{"formula": "wurtzite-type Al0.67Sc0.33N(0001) capacitor with Ti-terminated TiN(111) electrodes at zero bias", "case": "10-cation-layer film, minority cations ordered in zigzag chains, NaCl-type TiN electrodes strained to the film's lattice, monodomain, sharp interfaces", "xc": "PBEsol on r2SCAN+rVV10 geometries", "remark": "the same calculation in HSE06 missed its lab check; the electrode is strained by up to 5.6%", "electron barrier height for polarization directed away from the interface [eV]": 0.53, "electron Schottky barrier height with polarization pointing toward the interface [eV]": 1.50, "p-type Schottky barrier with polarisation pointing away from the interface [eV]": 2.36, "depth of the valence-band maximum below the electrode Fermi level (P toward the interface) [eV]": 1.39}
{"formula": "a shorted capacitor of monoclinic (P21/c) HfO2 (001) between W(110) electrodes", "case": "8 cation planes thick, clamped to the polar phase's lattice, twofold axis a along the polar phase's long axis, bcc W strained to fit the film, abrupt single-domain model", "xc": "TASK on r2SCAN+rVV10 geometries", "remark": "the same calculation in HSE06 missed its lab check", "electron barrier height averaged over both interfaces [eV]": 1.78, "mean Schottky barrier for holes at the two interfaces [eV]": 3.67}
{"formula": "a shorted capacitor of polar (Pca21) Hf0.5Zr0.5O2 (111) between Ru(0001) electrodes", "case": "6 cation planes thick, ordered alloy, hcp Ru strained to fit the film, abrupt single-domain model, polarization counted from cubic fluorite, with 1/2 O removed and 1/2 N added for each outermost cation at its top interface, polarized toward the top interface", "xc": "LDA on r2SCAN+rVV10 geometries", "remark": "the same calculation in HSE06 missed its lab check", "electron barrier height for polarization directed away from the interface [eV]": 1.47, "electron Schottky barrier height with polarization pointing toward the interface [eV]": 1.35, "p-type Schottky barrier with polarisation pointing away from the interface [eV]": 2.50, "depth of the valence-band maximum below the electrode Fermi level (P toward the interface) [eV]": 2.62}
{"formula": "a shorted capacitor of polar (Pca21) Hf0.5Zr0.5O2 (001) between Ti-ended TiN(111) electrodes", "case": "8 cation planes thick, ordered alloy, rock-salt TiN strained to fit the film, abrupt single-domain model, polarization counted from cubic fluorite, with 1/6 O added for each outermost cation at its top interface, polarized away from the top interface", "xc": "PBEsol on r2SCAN+rVV10 geometries", "remark": "the same calculation in HSE06 missed its lab check; the film became distorted at an interface", "electron barrier height for polarization directed away from the interface [eV]": 0.65, "electron Schottky barrier height with polarization pointing toward the interface [eV]": 0.46, "p-type Schottky barrier with polarisation pointing away from the interface [eV]": 3.36, "depth of the valence-band maximum below the electrode Fermi level (P toward the interface) [eV]": 3.56}
{"formula": "wurtzite-type Zn0.67Mg0.33O(0001) capacitor with N-terminated TaN(111) electrodes at zero bias", "case": "8-cation-layer film, minority cations ordered in zigzag chains, NaCl-type TaN electrodes strained to the film's lattice, monodomain, sharp interfaces", "xc": "r2SCAN+rVV10", "remark": "the same calculation in HSE06 missed its lab check; an electrode reconstructed; sensitive to the k-mesh; carriers spilled into the film in r2SCAN+rVV10, so barriers and fields reflect a pinned band edge, not the interface", "electron barrier height for polarization directed away from the interface [eV]": -0.62, "electron Schottky barrier height with polarization pointing toward the interface [eV]": -0.04, "p-type Schottky barrier with polarisation pointing away from the interface [eV]": 2.77, "depth of the valence-band maximum below the electrode Fermi level (P toward the interface) [eV]": 2.18}
{"formula": "ferroelectric orthorhombic (Pca2_1) Hf0.5Zr0.5O2(001) sandwiched between short-circuited Si-terminated CoSi2(001) electrodes", "case": "abrupt-interface monodomain model, ordered alloy, film thickness of 6 cation sheets, CoSi2 in the fluorite structure epitaxially strained to the film, P vs. cubic fluorite", "xc": "HSE06 band edges on the r2SCAN+rVV10 line-up", "remark": "this method missed its lab check; the electrode is strained by up to 5.1%; the film is so thin that its interfaces distort its middle", "electron barrier height for polarization directed away from the interface [eV]": 1.97, "electron Schottky barrier height with polarization pointing toward the interface [eV]": 1.88, "p-type Schottky barrier with polarisation pointing away from the interface [eV]": 3.84, "depth of the valence-band maximum below the electrode Fermi level (P toward the interface) [eV]": 3.93}
{"formula": "short-circuited WN(0001)/Pca2_1-Hf0.5Zr0.5O2(111)/WN(0001) heterostructure with each electrode terminated by its N plane", "case": "6 cation planes in the ordered alloy film, lattice mismatch taken up by straining the NiAs-type WN, sharp-interface monodomain model, polarization relative to the cubic fluorite parent", "xc": "LDA on r2SCAN+rVV10 geometries", "remark": "the same calculation in HSE06 missed its lab check; an electrode reconstructed", "electron barrier height for polarization directed away from the interface [eV]": 1.47, "electron Schottky barrier height with polarization pointing toward the interface [eV]": 2.03, "p-type Schottky barrier with polarisation pointing away from the interface [eV]": 2.50, "depth of the valence-band maximum below the electrode Fermi level (P toward the interface) [eV]": 1.94}
{"formula": "shorted MIM capacitor with a wurtzite Al0.67Sc0.33N(0001) dielectric and Pt(111) electrodes", "case": "8 cation planes thick, ordered alloy with zigzag chains of the rarer cation, at -2% biaxial strain, fcc Pt strained to fit the film, abrupt single-domain model", "xc": "LDA on r2SCAN+rVV10 geometries", "remark": "the same calculation in HSE06 missed its lab check", "electron barrier height for polarization directed away from the interface [eV]": 1.73, "electron Schottky barrier height with polarization pointing toward the interface [eV]": 2.09, "p-type Schottky barrier with polarisation pointing away from the interface [eV]": 1.32, "depth of the valence-band maximum below the electrode Fermi level (P toward the interface) [eV]": 0.95}
{"formula": "shorted MIM capacitor with a wurtzite Al0.67Sc0.33N(0001) dielectric and Al(111) electrodes", "case": "8 cation planes thick, ordered alloy with zigzag chains of the rarer cation, fcc Al strained to fit the film, abrupt single-domain model, with 1/3 O added for each outermost cation at its top interface, polarized toward the top interface", "xc": "PBEsol with a finer k-mesh on r2SCAN+rVV10 geometries", "remark": "the same calculation in HSE06 missed its lab check; an electrode reconstructed", "electron barrier height for polarization directed away from the interface [eV]": 0.67, "electron Schottky barrier height with polarization pointing toward the interface [eV]": 0.57, "p-type Schottky barrier with polarisation pointing away from the interface [eV]": 2.14, "depth of the valence-band maximum below the electrode Fermi level (P toward the interface) [eV]": 2.24}
{"formula": "a shorted capacitor of wurtzite AlN (0001) between Si-ended NiSi2(001) electrodes", "case": "8 cation planes thick, fluorite-type NiSi2 strained to fit the film, abrupt single-domain model", "xc": "HSE06 band edges on the r2SCAN+rVV10 line-up", "remark": "this method missed its lab check; an electrode reconstructed", "electron barrier height for polarization directed away from the interface [eV]": 1.64, "electron Schottky barrier height with polarization pointing toward the interface [eV]": 2.39, "p-type Schottky barrier with polarisation pointing away from the interface [eV]": 4.06, "depth of the valence-band maximum below the electrode Fermi level (P toward the interface) [eV]": 3.31}
{"formula": "tetragonal BaTiO3(001) film (space group P4mm) between two short-circuited RuO2-terminated SrRuO3(001) electrodes", "case": "single-domain BaO-terminated slab at -2% biaxial misfit strain, 17 cation layers thick, cubic perovskite SrRuO3 constrained to the slab's in-plane lattice, abrupt contacts", "xc": "PBEsol on r2SCAN+rVV10 geometries", "remark": "the same calculation in HSE06 missed its lab check; sensitive to spin; carriers spilled into the film in r2SCAN+rVV10, so barriers and fields reflect a pinned band edge, not the interface", "electron barrier height for polarization directed away from the interface [eV]": 0.97, "electron Schottky barrier height with polarization pointing toward the interface [eV]": -0.19, "p-type Schottky barrier with polarisation pointing away from the interface [eV]": 0.88, "depth of the valence-band maximum below the electrode Fermi level (P toward the interface) [eV]": 2.04}
{"formula": "ferroelectric orthorhombic (Pca2_1) ZrO2(111) sandwiched between short-circuited V-terminated VN(111) electrodes", "case": "thickness: 6 cation planes, electrodes: VN (B1) strained to the film, model: abrupt single-domain, P reference: cubic fluorite", "xc": "spin-polarized r2SCAN+rVV10 on geometries relaxed without spin", "remark": "the same calculation in HSE06 missed its lab check; the electrode is strained by up to 6.5%; an electrode reconstructed; the film became distorted at an interface", "electron barrier height for polarization directed away from the interface [eV]": 0.72, "electron Schottky barrier height with polarization pointing toward the interface [eV]": 0.99, "p-type Schottky barrier with polarisation pointing away from the interface [eV]": 3.65, "depth of the valence-band maximum below the electrode Fermi level (P toward the interface) [eV]": 3.38}
{"formula": "W/o-Hf0.5Zr0.5O2/W stack in short circuit ((001)-oriented Pca2_1 film, (110)-oriented metal)", "case": "sharp-interface monodomain model, 6 cation planes, ordered alloy supercell, W (bcc, Im-3m) strained to the film's in-plane cell, cubic fluorite reference for P", "xc": "HSE06 band edges on the r2SCAN+rVV10 line-up", "remark": "this method missed its lab check; the film is so thin that its interfaces distort its middle", "electron barrier height for polarization directed away from the interface [eV]": 2.02, "electron Schottky barrier height with polarization pointing toward the interface [eV]": 2.27, "p-type Schottky barrier with polarisation pointing away from the interface [eV]": 3.79, "depth of the valence-band maximum below the electrode Fermi level (P toward the interface) [eV]": 3.54}
{"formula": "short-circuited Pt(001)/BaTiO3(001)/Pt(001) capacitor with a tetragonal P4mm film", "case": "film: 17 cation layers, termination: TiO2, biaxial strain: -2%, electrodes: Pt (fcc) strained to the film, model: abrupt single-domain", "xc": "LDA on r2SCAN+rVV10 geometries", "remark": "the same calculation in HSE06 missed its lab check; sensitive to the k-mesh; carriers spilled into the film in r2SCAN+rVV10, so barriers and fields reflect a pinned band edge, not the interface", "electron barrier height for polarization directed away from the interface [eV]": 0.37, "electron Schottky barrier height with polarization pointing toward the interface [eV]": -0.27, "p-type Schottky barrier with polarisation pointing away from the interface [eV]": 1.43, "depth of the valence-band maximum below the electrode Fermi level (P toward the interface) [eV]": 2.08}
{"formula": "short-circuited Cr(001)/BaTiO3(001)/Cr(001) capacitor with a tetragonal P4mm film", "case": "17 cation planes thick, ending in BaO, bcc Cr strained to fit the film, abrupt single-domain model, polarity named as it started", "xc": "HSE06 band edges on the r2SCAN+rVV10 line-up", "remark": "this method missed its lab check; the film lost most of its polarization as it relaxed; carriers spilled into the film in r2SCAN+rVV10, so barriers and fields reflect a pinned band edge, not the interface; rough, as the potential in the film isn't linear", "electron barrier height for polarization directed away from the interface [eV]": -0.06, "electron Schottky barrier height with polarization pointing toward the interface [eV]": -0.08, "p-type Schottky barrier with polarisation pointing away from the interface [eV]": 3.32, "depth of the valence-band maximum below the electrode Fermi level (P toward the interface) [eV]": 3.33}
{"formula": "Mo/o-HfO2/Mo stack in short circuit ((001)-oriented Pca2_1 film, (110)-oriented metal)", "case": "6-cation-plane slab, molybdenum in the bcc structure strained in plane to fit the ferroelectric, abrupt interfaces, no domain walls, polarization taken relative to the cubic CaF2-type phase", "xc": "PBEsol on r2SCAN+rVV10 geometries", "remark": "the same calculation in HSE06 missed its lab check; the film is so thin that its interfaces distort its middle", "electron barrier height for polarization directed away from the interface [eV]": 1.71, "electron Schottky barrier height with polarization pointing toward the interface [eV]": 1.90, "p-type Schottky barrier with polarisation pointing away from the interface [eV]": 2.73, "depth of the valence-band maximum below the electrode Fermi level (P toward the interface) [eV]": 2.54}